Computed values

At the DFT-PBEsol level, the Mo impurity on the (111) surface of copper (Fm3̄m, no. 225) (Mo adatom at an fcc hollow site on the terrace, unreconstructed vicinal (557) surface, A-type steps, terrace width 12.4 Å, one Mo per 7.6 Å of step length) shows a height above the unrelaxed terrace of 1.94 Å and a shortest Mo-Cu distance of 2.50 Å.